DFT results

HISS+SOC run on InZn (space group Fd-3m) finished: calculated band gap = 0.00 eV
DFT-HSE06 run on GeF3 (space group Fm-3m) finished: calculated smallest direct gap = 5.807 eV